Calculated properties

## Mo [Im-3m], F-S pair (F off-centre on a vacant Mo site and S on Mo's site), 108-site supercell, 2.67 Å apart, on lattice sites 2.73 Å apart, sharing no host neighbours, F beside 4 Mo
r2SCAN results
nearest S–Mo separation: 2.43 Å
displacement of S from the ideal lattice site: 0.36 Å